Formula	Symmetry	Theory	Computed smallest direct gap [eV]
HfAu2Ba2S5	No. 12	HSE06	0.876
Tl2ZnF4	I4/mmm	evGW0@r²SCAN	6.285